Calculated properties

We ran HISS on C on O's site with added H near the interface of amorphous Al2O3 on β-Ga2O3(-201) (distance into β-Ga2O3 from interface 1: 0.8 Å) (remark: one site in one model; the passivant doesn't stay bonded at the defect; the defect moves or rebonds away from this site; includes a wider rearrangement of the stack; an unsure charge correction; the same calculation in HSE06 missed its lab check) and found that its transition level above valence band of β-Ga2O3 (+7/+5) is 3.19 eV. When the H-decorated V_O near the interface between amorphous SiO2 and the (-201) face of β-Ga2O3 (distance into β-Ga2O3 from interface 1: 1.0 Å) is calculated with r²SCAN (remark: one site in one model; the passivant doesn't stay bonded at the defect; a nearby site is lower; a lower state of another sort isn't counted; includes a wider rearrangement of the stack; its depth differs with its charge; the same calculation in HSE06 missed its lab check), the transition level above valence band of β-Ga2O3 (+3/+1) is 1.49 eV.